DFT results

* cubic Ti$_{6}$InGaN$_{2}$ in Fm-3m, #225: vdW-DF3-opt1 (remark: doubtful: the cell and its end members may not have kept one structure) energy of mixing from Ti3InN and Ti3GaN in the Pm-3m structure 7.636 meV/atom